Simulation summary

1. Ti2InC (P63/mmc), Cd substituting for In, 1 in 8: r2SCAN mean density of states in a window of roughly ±0.4 eV centred on EF 0.370 states/eV per atom
2. PdNiSi (P6̄2m): r2SCAN mean density of states in a window of roughly ±0.4 eV centred on EF 0.234 states/eV per atom
3. 1T-niobium disulfide (P3̄m1), neutral sulfur interstitial (Sᵢ), under +1% of biaxial strain in the (0001) plane, 27-atom cell: PBE+D3(BJ) mean density of states in a window of roughly ±0.4 eV centred on EF 0.436 states/eV per atom
4. CuZnS2 (P3m1), under +2% of biaxial strain in the (0001) plane: PBE mean density of states in a window of roughly ±0.4 eV centred on EF 0.512 states/eV per atom
5. fluorite-type cobalt disilicide (Fm3̄m), arsenic dopant on a silicon site (As_Si), 1 in 16: PBEsol mean density of states in a window of roughly ±0.4 eV centred on EF 0.301 states/eV per atom
6. TiTaAl₆ (Cmmm): PBE mean density of states in a window of roughly ±0.4 eV centred on EF 0.306 states/eV per atom
7. Ti₃Sn (Pm3̄m): PBEsol mean density of states in a window of roughly ±0.4 eV centred on EF 1.455 states/eV per atom
8. HfNbS₄ (P3̄m1), bismuth dopant on a sulfur site (Bi_S) (next to 3 Nb), 6.25% Bi: PBE+D3(BJ) mean density of states in a window of roughly ±0.4 eV centred on EF 0.353 states/eV per atom